Calculated properties

| compound | symmetry | case | theory | remark | result |
|---|---|---|---|---|---|
| the gas-phase reaction Al(CH3CH(CH2)CH3)2Br → AlH(CH3CH(CH2)CH3)Br + CH3C(CH2)CH3 | - | - | optB88-vdW//PBE0-D3(BJ) | the same calculation in ωB97M-V missed its lab check on main-group barriers; the saddle lies below the separated products | activation enthalpy at 298 K (one step) 89.9 kJ/mol |
| TiSi2 | Cmcm | H migration by the interstitial mechanism, no tunneling, in the slowest direction, along [010] | r2SCAN + harmonic transition-state theory | not checked against measurements; most of the impurity would be trapped at vacancies, so a measured diffusivity would be lower | log10 of the diffusivity in m²/s (100 °C) -15.7; log10 of the diffusivity in m²/s (400 °C) -11.0; log10 of the diffusivity in m²/s (800 °C) -8.9; activation energy of diffusion (Arrhenius slope at 400 °C) 0.78 eV; log10 of the diffusion prefactor D0 in m²/s (400 °C) -5.2 |
| an isolated pair of neutral V and Pt atoms | - | lowest electronic state found, head-on collision, by centre-of-mass energy | scalar-relativistic r2SCAN | not checked against measurements | distance of closest approach (at 300 eV) 0.855 Å; distance of closest approach (at 1000 eV) 0.640 Å; distance of closest approach (at 3000 eV) 0.4589 Å |
| surface-bound NH on the (0001) facet of ruthenium | - | supercell area of 1.02 nm² | RPBE//rev-vdW-DF2 | - | mean formation energy per adsorbate (13.8 per nm², against NH3(g) and H2(g)) 0.49 eV; mean formation energy per adsorbate (15.7 per nm², against NH3(g) and H2(g)) 0.71 eV |
| CuCl$_2$(001) slab | - | ligand transfer Cl* + Al(CH3)3 → CH3* + AlCl(CH3)2, which hands CH3 to a top Cu atom (originally bonded to 4 Cl), 1.67 nm² supercell | HSE06-D3(BJ)//r2SCAN+rVV10 | r2SCAN+rVV10 missed its lab check on barriers; a higher saddle may lie on the way; a lower magnetic state may exist; a lower path may exist; a spin crossing wasn't calculated; its electronic state is in doubt | activation barrier (from the adsorbed state) 1.27 eV; transition-state energy (relative to the separated reactants) 0.75 eV; reverse barrier (from the adsorbed products) 0.44 eV; overall barrier (largest rise from any state to a later one, desorption included) 1.27 eV |
| La,W-codoped polar orthorhombic HfO$_2$ (Pca2₁) with 12.5% La and 6.25% W on the cation sites | - | fully relaxed Hf$_{26}$La$_4$W$_2$O$_{64}$ supercell, one special quasi-random structure | HSE | not checked against measurements | mean optical permittivity 4.45 |
| amorphous In-Ga-Zn oxide (In:Ga:Zn = 1:3:6) | - | O atom (bonded to 1 In, 1 Ga and 1 Zn at 1.83 to 2.09 Å) (the higher in coupling of 2 such), defect-free, quenched sample 4 | r²SCAN | such values missed their lab check; a learned potential made the glass | quadrupole coupling C_Q of ¹⁷O 5.37 MHz; field-gradient asymmetry η 0.22 |
| EtCOOH adsorbed on amorphous HfO2 with 6.7 OH per nm² | - | coverage 0.84 per nm², intact | r2SCAN+rVV10 | one small patch, and a learned potential made the glass | net Bader charge on the adsorbate -0.03 e; vacuum level shift on adsorption -0.17 eV |
| amorphous SiO$_2$ surface bearing 4.1 OH per square nanometre | - | etch step (*O)3Si(OH) + HF(g) + H2O(g) → (*O)3SiF + H2O(g) + H2O(g) (HF replacing OH, with H2O as the proton's relay), Si site with initial Si–O bond lengths of 1.60, 1.63, 1.64 and 1.64 Å, cell area 1.45 nm² | rev-vdW-DF2//r2SCAN+rVV10 | not checked against measurements; one patch of a glass that a learned potential made; one site of one small amorphous model; the surface is metastable, as it has a lower form | co-adsorption energy of both molecules before reaction (negative if bound) -1.34 eV; reaction energy (from the separated reactants to the separated products) -0.32 eV; reaction energy (from the separated reactants to the adsorbed products, before desorption) -1.21 eV; desorption energy of both gaseous products 0.89 eV |
| cubic Rh | Fm-3m, No. 225 | $\mathrm{Cl_{i}}$ | r2SCAN + defect scattering theory | - | residual resistivity in the dilute limit 4.63 μΩ cm per at.% |
| non-crystalline In–Ga–Zn oxide with [In]:[Ga]:[Zn] = 2:1:1 | - | O atom (bonded to 3 In; 3.58 Å from the defect) at an O vacancy holding one H (charge -1; as H on metal; the missing O was bonded to 1 In, 1 Ga and 1 Zn; nearest metals In at 2.2 Å, In at 2.6 Å, Ga at 3.3 Å, Zn at 3.6 Å and Ga at 3.8 Å) | r²SCAN | such values missed their lab check; a learned potential made the glass; it may ionize in a larger cell; metals trap two of the electrons, and in HSE06 such forms are almost never as stable as charge +1; includes a lasting rearrangement of the glass | quadrupole coupling C_Q of ¹⁷O 5.93 MHz; field-gradient asymmetry η 0.03 |
| the gas-phase dissociation TiMeF2 → TiF2 + CH3 | - | - | ωB97M-V//ωB97X-D3(BJ) | not checked against measurements | bond dissociation energy at 0 K 2.77 eV |
| the gas-phase dissociation Rh(MeCp)(C4H6)⁻ (rearranged) → Rh(C4H6) + MeCp⁻ | - | ligand: butadiene | ωB97M-V//ωB97X-D3(BJ) | not checked against measurements; the ion is at best metastable | dissociation energy at 0 K 2.38 eV |
| Rh(cyclo[CCHCHCHCH])* → Rh* + cyclo[CCHCHCHCH]* on Al/Rh-terminated RhAl(110) | - | - | RPBE//rev-vdW-DF2 | the saddle has no imaginary mode on a rigid slab | activation barrier from the adsorbed reactant 0.72 eV |
| c-BP | - | $\mathrm{Ru_{B}}$, defect charge +1, concentration 1e20 cm⁻³, carrier-phonon scattering not included | HSE06 (partly with r2SCAN force constants) + T-matrix and Boltzmann transport | the same calculation in r2SCAN missed its lab check on dopants that give free carriers; from a small supercell, whose images affect the defect strongly | lattice thermal conductivity at 300 K (free paths limited by boundaries to 20 nm) 27.7 W/(m K); lattice thermal conductivity at 300 K (free paths limited by boundaries to 100 nm) 61.7 W/(m K); lattice thermal conductivity at 300 K (free paths limited by boundaries to 1000 nm) 99.6 W/(m K) |
| the aqueous cleavage of the Ge-N bond of Ge(OH)3-NH2 (a cluster model of the oxidised surface of a nitride of Ge) by OH⁻ | - | 3 further explicit waters, etchant at 1 mol/L, associative path | ωB97M-V/SMD//B3LYP-D4 | this method missed its lab check | gas-phase electronic part of the Gibbs energy barrier at 25 °C 58.6 kJ/mol; continuum solvation part of the Gibbs energy barrier at 25 °C -21.9 kJ/mol; zero-point part of the Gibbs energy barrier at 25 °C -9.4 kJ/mol; thermal enthalpy part of the Gibbs energy barrier at 25 °C -1.9 kJ/mol; entropic (-TΔS) part of the Gibbs energy barrier at 25 °C 3.1 kJ/mol |
| MgO | - | $\mathrm{Ba_{Mg}}$ | r2SCAN with HSE06 band edges | a further charge may be stable | highest stable charge 1 e; lowest stable charge 0.00 e |
| an isolated pair of neutral V and Ga atoms | - | lowest electronic state found, relative to the separate atoms | scalar-relativistic MP2 | not checked against measurements | interaction energy (1.2 Å apart) 38.03 eV; interaction energy (1.3 Å apart) 24.55 eV; interaction energy (1.4 Å apart) 16.01 eV; interaction energy (1.8 Å apart) 2.266 eV; interaction energy (2 Å apart) 0.263 eV; interaction energy (2.2 Å apart) -0.522 eV |
| Ti(NH)Cl3(ads) → TiNCl3(ads) + H(ads) on TiN(100) with mixed N/Ti termination | - | - | harmonic transition-state theory on rev-vdW-DF2 | this method missed its lab check on barriers | log10 of the forward rate constant in s⁻¹ (200 °C) -2.7; log10 of the forward rate constant in s⁻¹ (300 °C) -0.1; log10 of the forward rate constant in s⁻¹ (400 °C) 1.8; log10 of the backward rate constant in s⁻¹ (300 °C, per site at unit coverages) 8.2 |
| a-InGaZnO$_4$ (low density, 5.53 g/cc) | - | Ga atom (bonded to 4 O; 3.59 Å from the defect) at interstitial H (charge -1; as H on metal; nearest metals Zn at 1.7 Å, In at 1.9 Å, Zn at 2.9 Å, In at 2.9 Å and In at 3.4 Å) | HSE06 on r2SCAN geometries | such values missed their lab check; a learned potential made the glass; usually not the lowest form at this charge; the sign means little, as η is near 1 | quadrupole coupling C_Q of ⁷¹Ga 13.8 MHz |
| acetone adsorbed on bare Cu2O(111) | - | intact molecule, surface coverage 0.81 nm^-2 | r2SCAN+rVV10 | - | deformation energy of the surface 0.44 eV; deformation energy of the adsorbate 0.09 eV; interaction energy of the deformed adsorbate and surface -1.84 eV; nonlocal dispersion term of the adsorption energy -0.27 eV |
| initially bare NiAl(110), after adsorbing 26.0 F per nm² | - | 0.92 nm² cell | r2SCAN+rVV10 | a rebuilt layer, which a real surface needn't reach; from a provisional projection | mean ICOHP of the intact back bonds to Al before the modification (surface Ni bonded to 2 F of the added atoms) -1.43 eV; mean ICOHP of the intact back bonds to Al after the modification (surface Ni bonded to 2 F of the added atoms) -1.61 eV |
| monoclinic HfZrO$_4$ | Pc, No. 7 | $\mathrm{Al_{Zr}}$, polar orthorhombic phase, Hf and Zr in alternate (001) planes, charge +1, spin 1, about C1 symmetry, nucleus: O with 1 Al at 1.95 Å, 1 Zr at 2.05 Å and 1 Hf at 2.19 Å, 2.4 Å from the atom with the most spin | HSE | a lower, rearranged state exists | net p spin on the atom (in its PAW sphere) 0.139 electrons |
| hexagonal Co | P6$_3$/mmc, No. 194 | decohesion at a (0001) layer of phosphorus atoms substituting for cobalt, P areal density 4.78 nm⁻², i.e. 1 per 4 in-plane primitive cells, uncharged cell, interlayer spacing 1.98 Å at the cut | GGA-PBEsol | - | largest atomic magnetic moment (at a rigid opening of 0.25 Å) 1.69 μB; largest atomic magnetic moment (at a rigid opening of 0.45 Å) 1.72 μB; largest atomic magnetic moment (at a rigid opening of 0.5 Å) 1.73 μB; largest atomic magnetic moment (at a rigid opening of 0.65 Å) 1.74 μB; largest atomic magnetic moment (at a rigid opening of 0.9 Å) 1.75 μB; largest atomic magnetic moment (at a rigid opening of 1.4 Å) 1.76 μB |